Calculated properties

With ωB97M-V/SMD//B3LYP-D4, we obtain for the intermediate in the aqueous cleavage of the Ga-O bond of Ga(OH)F(H2O)-OGa(OH)2(H2O) (a cluster model of Ga2O3) by HCl (3 further explicit waters, etchant at 1 mol/L, its parts already together, a path on which the metal first binds the new group; at this point: with the bond whole and a new group other than water on the metal) a WBI of the Ga–O bond to the leaving group of 0.41 and a Wiberg bond index of the newly formed Ga–Cl bond of 0.66.